Computed values

Ba3Ca2Si2N6 [C2/c], (11-1) surface / r2SCAN / E_surf: 0.76 J/m²
Nd3Pd6Sb5 [Pmmn], (012) surface / r2SCAN (remark: perhaps lowered by a distortion) / E_surf: 0.94 J/m²
Sr2ZnSbP [Cmc21, #36], (021) face / r2SCAN / E_surf: 0.62 J/m²
Ag6BiF12 [R-3, #148], (3-1-21) face / r2SCAN / E_surf: 0.26 J/m²
YNbNi2Sn2 [R3m, #160], (11-20) face, spin-paired calculation / r2SCAN / E_surf: 1.79 J/m²
monoclinic Pt3Si, (10-1) face / r2SCAN / E_surf: 1.58 J/m²
LaMoO4 [P21/c], (011) surface / r2SCAN / E_surf: 0.49 J/m²
MgZn2S3 [Cmc21, #36], (110) face / r2SCAN / E_surf: 0.53 J/m²
La4Cu [I4/m, #87], (210) face / r2SCAN / E_surf: 0.75 J/m²
TlIn5S6 [P21/m, #11], (100) face / r2SCAN / E_surf: 0.36 J/m²
Rh2ZrSi [Cmcm], (112) surface / r2SCAN / E_surf: 1.97 J/m²
Ni5Cu2Sb [I4/mmm, #139], (112) face, spin-paired calculation / r2SCAN+rVV10 / E_surf: 2.20 J/m²
MnTe [F-43m, #216], (331) face / r2SCAN (remark: may be polar) / E_surf: 0.48 J/m²
Rb2Cd5As4 [Cmcm, #63], (101) face / r2SCAN+rVV10 (remark: perhaps lowered by a distortion) / E_surf: 0.60 J/m²
Ni4Zn3Ge [I4/mmm], (112) surface, no spin / r2SCAN / E_surf: 1.62 J/m²
LiLa4GaO8 [Cmmm, #65], (110) face / r2SCAN / E_surf: 0.94 J/m²
UCo2Ge2 [I4/mmm, #139], (103) face / r2SCAN / E_surf: 1.36 J/m²
La4Cu3Sb8 [I-42m, #121], (112) face / r2SCAN / E_surf: 0.76 J/m²
HfBe2 [P6/mmm], (11-22) surface / PBEsol / E_surf: 2.37 J/m²
skutterudite Sn3Ir2Se3 [R-3], (10-11) surface / r2SCAN / E_surf: 1.03 J/m²
Y3CrO6 [R-3, #148], (11-23) face / r2SCAN (remark: may be polar) / E_surf: 1.43 J/m²
Ho2RuZn3 [R-3m, #166], (01-12) face / r2SCAN / E_surf: 1.44 J/m²
Li2Cd5O5 [C2/m, #12], (001) face / r2SCAN / E_surf: 0.51 J/m²
antiperovskite La3InO [Pm-3m], (111) surface / r2SCAN+rVV10 / E_surf: 1.18 J/m²
K2SO3 [P-3m1, #164], (10-12) face / r2SCAN+rVV10 / E_surf: 0.44 J/m²
K2MgTe2 [Ibam, #72], (010) face / r2SCAN+rVV10 / E_surf: 0.23 J/m²
Sc3Ni2In3 [P-62m], (11-21) surface, no spin / r2SCAN / E_surf: 1.24 J/m²
BiMg2FeO6 [R3], (01-12) surface / r2SCAN / E_surf: 0.89 J/m²
K6CoS4 [P63mc, #186], (10-10) face / r2SCAN / E_surf: 0.29 J/m²
MgTi2O4 [Cmcm], (023) surface / r2SCAN+rVV10 / E_surf: 1.47 J/m²
Ag4HgGe2S7 [Cc, #9], (110) face / r2SCAN / E_surf: 0.29 J/m²
Li2Nb5C3 [R-3m, #166], (0001) face / r2SCAN+rVV10 / E_surf: 1.05 J/m²